When the As<sub>Se</sub> defect in orthorhombic Cd<sub>6</sub>SSe<sub>2</sub>Te<sub>3</sub> (Pmm2) (1 in every 4 substituted) is calculated with r2SCAN+rVV10 (remark: doubtful: the moment doesn't fit the electron count, so bands are partly filled on this k-mesh), the net spin magnetic moment per cell is 0.556 μ_B and the highest spin magnetic moment among all atomic sites is 0.178 μ_B.